First-principles data

CoPdSi4 [R-3m] by PET-OMat-S (machine-learned potential) -> enthalpy of formation -0.34 eV/atom